Simulation summary

Task: estimate the PET-OMat-S (machine-learned potential) result for Hg₃STe₃Zn (R3m).
Answer: bulk modulus K 38 GPa

Task: estimate the PBEsol result for Au₄Cd₃Nb₂ (P3̄m1) (fixed Zr₂Au₄Cd₃ cell).
Answer: bulk modulus K 107 GPa

Q: What does rev-vdW-DF2 give for cobalt(III) chloride (CoCl₃) (R3̄)?
A: The bulk modulus K is 28 GPa.

Q: What does PET-OMat-S (machine-learned potential) give for Pd₅Pt₃W₄ (C2)?
A: The bulk modulus K is 241 GPa.

Q: What does r2SCAN give for Mg2AlTaO6 (R3) (on the lattice of Mg2ScTaO6)?
A: The bulk modulus K is 120 GPa.

Task: estimate the PET-OMat-S (machine-learned potential) result for Cd₅Mg₂S₅Se₂ (Cm).
Answer: bulk modulus K 50 GPa

Q: What does PET-OMat-S (machine-learned potential) give for Mn4Co2PdNi (Amm2)?
A: The bulk modulus K is 166 GPa.

Q: What does r2SCAN give for NaLiNb2Te4 (P-3m1)?
A: The bulk modulus K is 53 GPa.

Q: What does HSE06 give for LiTiRhPb (F-43m) (on the lattice of LiZrRhPb)?
A: The bulk modulus K is 90 GPa.

Task: estimate the MACE-MPA-0 (machine-learned potential) result for Fe₅Ni₂ (C2/m).
Answer: bulk modulus K 180 GPa

Task: estimate the PBEsol result for InO₂Sb (R3̄m).
Answer: bulk modulus K 124 GPa

Task: estimate the HSE12s result for AlTiZn (P6₃/mmc).
Answer: bulk modulus K 118 GPa

Q: What does PET-OMat-S (machine-learned potential) give for O₆Pb₂ScV (P4/mmm)?
A: The bulk modulus K is 144 GPa.

Task: estimate the SevenNet-0 (machine-learned potential) result for Mg₅MnPt₆ (Immm) (remark: not the ground state).
Answer: bulk modulus K 140 GPa

Q: What does MACE-MPA-0 (machine-learned potential) give for Al₄CoNiRu₂ (P4/mmm)?
A: The bulk modulus K is 180 GPa.

Q: What does MACE-MPA-0+D3(BJ) (machine-learned potential) give for Cu₂In₂Se₅Zn (Cm) (fixed Cu₂CdIn₂Se₅ cell)?
A: The bulk modulus K is 47 GPa.

Task: estimate the PET-MAD-S 1.6 (machine-learned potential) result for BaAg2Si (P63/mmc).
Answer: bulk modulus K 46 GPa

Q: What does r2SCAN give for FeIr₆W (P4/mmm)?
A: The bulk modulus K is 341 GPa.

Task: estimate the MACE-MPA-0 (machine-learned potential) result for Al₅As₃NP (Imm2).
Answer: bulk modulus K 92 GPa

Q: What does HSE06 give for Al₆MoO₁₂ (R3̄)?
A: The bulk modulus K is 242 GPa.

Task: estimate the PET-OMat-S (machine-learned potential) result for Sr3Tl (P4/mmm) (on the lattice of Sr3Al).
Answer: bulk modulus K 17 GPa

Q: What does vdW-DF-C09 give for Ca2ZnO3 (P-3m1)?
A: The bulk modulus K is 129 GPa.

Q: What does MACE-MPA-0 (machine-learned potential) give for C₃HfSiTi₃ (R3m)?
A: The bulk modulus K is 185 GPa.

Task: estimate the rev-vdW-DF2 result for B₂C₈HgN₈ (P3̄m1) (fixed ZnB₂C₈N₈ cell).
Answer: bulk modulus K 29 GPa